Calculated properties

[PBEsol on HSE06 geometries] h-BN (P63/mmc), B on N's site next to C on N's site, at the measured lattice, charge 0, spin 1/2, about C1 symmetry, nucleus: B with 2 N at 1.44 to 1.48 Å and 1 B at 1.76 Å, 1.76 Å from the atom with the most spin: isotropic ¹¹B hyperfine coupling constant = 34.5 MHz, ¹¹B anisotropic hyperfine constant b (A∥ = a + 2b) = 8.01 MHz, CQ(¹¹B) = 3.04 MHz, N↑ − N↓ in the atom's Voronoi cell = 0.114 electrons